First-principles data

[PBEsol] C at the asymmetric 86° grain boundary (8 -9 1 5)/(4 -3 -1 -15) in hcp Ru, lowest arrangement found, 1.93 solute atoms per nm² (remark: not checked against measurements): segregation energy from its most stable site in bulk Ru (negative if bound) (mean per solute atom) = -1.62 eV